Simulation summary

formula  space group  system  functional  result
monoclinic Al5Ti2Zr  C2/m, No. 12  -  r²SCAN+SOC  average DOS within approximately ±0.4 eV of the Fermi level 0.483 states/eV per atom
ScZrP2  P4/mmm  (110) surface, 10.5 Å film  HSE12s  average DOS within approximately ±0.2 eV of the Fermi level 0.224 states/eV per atom